Computed values

InGaZnO$_{4}$ quenched into the amorphous state at 270 K ps⁻¹, O atom (bonded to 1 In and 2 Ga; 3.42 Å from the defect) at interstitial H (charge -1; as a hydroxyl; nearest metals Zn at 2.6 Å, Zn at 2.7 Å, Zn at 2.8 Å, In at 2.9 Å and In at 3.3 Å) by HSE06 on r²SCAN geometries (remark: such values missed their lab check; a learned potential made the glass; metals trap two of the electrons, and in HSE06 such forms are almost never as stable as charge +1; includes a lasting rearrangement of the glass) -> C_Q (e²qQ/h) of ¹⁷O 5.87 MHz